Computed values

We ran DFT-r2SCAN on ordered In0.4Al0.6As (space group R3m) and found that its computed band gap is 1.1 eV.